{"compound": "KZnAs", "space_group": "P6₃/mmc", "method": "optB86b-vdW", "calculated minimum direct band gap [eV]": 0.37}